## AuPt(11-20) surface (P-6m2), 7.0 Å thick layer
MACE-MPA-0 (machine-learned potential) results
specific surface energy: 1.35 J/m2

## Ga3P2As(11-20) surface (P3m1), 5.9 Å thick layer
vdW-DF-cx results
remark: doubtful: it includes the strain energy of another functional's geometry
specific surface energy: 0.93 J/m2

## tetragonal MgF2(110) surface, 13.1 Å thick layer
LDA results
remark: doubtful: it includes the strain energy of another functional's geometry
specific surface energy: 0.89 J/m2

## FeCo(010) surface (Cmmm), 11.9 Å thick layer
PET-OMat-S (machine-learned potential) results
specific surface energy: 2.30 J/m2

## PdCoMn2(110) surface (P4/mmm), 8.3 Å thick layer
vdW-DF2 results
remark: doubtful: it includes the strain energy of another functional's geometry
specific surface energy: 1.62 J/m2

## Al4Ni3(001) surface (C2/m), 6.2 Å thick layer
MACE-MPA-0 (machine-learned potential) results
specific surface energy: 1.89 J/m2

## Ge4Si3C (R3m), (11-20) surface, 5.6 Å film
LDA results
remark: doubtful: it includes the strain energy of another functional's geometry
specific surface energy: 0.90 J/m2

## CsSeO4(001) surface (I41/amd), 7.3 Å thick layer
r2SCAN results
specific surface energy: 0.12 J/m2

## SnAgAu2(001) surface (Cmcm), 4.9 Å thick layer
optB88-vdW results
remark: doubtful: it includes the strain energy of another functional's geometry
specific surface energy: 0.60 J/m2

## demicheleite-(I) (BiSI), (010) slab, 8.3 Å thick layer
r2SCAN results
specific surface energy: 0.26 J/m2

## c-TiS2(001) surface, 12.0 Å thick layer
PBE results
specific surface energy: 0.36 J/m2

## TiZrN2(11-20) surface (R-3m), 9.4 Å thick layer
PET-OMAD-S (machine-learned potential) results
specific surface energy: 2.81 J/m2

## In4CuAg(100) surface (I422), 6.9 Å thick layer
r2SCAN results
remark: doubtful: it includes the strain energy of another functional's geometry
specific surface energy: 0.55 J/m2

## alpha-NaFeO2-type BiKS2(11-20) surface, 10.2 Å thick layer
PET-MAD-S 1.6+D3(BJ) (machine-learned potential) results
specific surface energy: 0.63 J/m2

## SnTiSr2O6(100) surface (I4/m), 8.4 Å thick layer
MACE-MPA-0 (machine-learned potential) results
specific surface energy: 1.01 J/m2

## orthorhombic-II ZrO2(001) surface, 6.5 Å thick layer
SevenNet-0 (machine-learned potential) results
specific surface energy: 0.73 J/m2
experimental value: ZrO2 (monoclinic, P21/c): mean surface energy 1.9 J/m² (surface enthalpy, derived from calorimetric data)